Crystal & Case & Method & Remark & Nuclear quadrupole interaction constant C_Q(¹¹⁵In) [MHz] \\
\hline
amorphous InGaZnO4 of low density (4.75 g/cm³) & In atom (bonded to 6 O at 2.07 to 2.62 Å), defect-free, quenched sample 5 & r2SCAN with semicore states & such values missed their lab check, which had only other elements; a learned potential made the glass & 383 \\